Ti (titanium) (P63/mmc, hexagonal), F interstitial at the (0001) I2 stacking fault by RPBE on r²SCAN geometries (remark: not checked against measurements; the reference site may not be converged) -> segregation energy at the lowest-energy site in the fault (negative = bound) -0.203 eV
CoSi(100) slab with one Sc atom substituted at the Co site 3.0 Å below its Co/Si-terminated surface by r²SCAN+rVV10 on rescaled rev-vdW-DF2 geometries (remark: the same calculation in rev-vdW-DF2 missed its lab check on pure metals; the slab may have a lower magnetic state) -> segregation energy ΔE_seg referenced to a like site 4.3 Å beneath the surface (negative values favour this site) -1.01 eV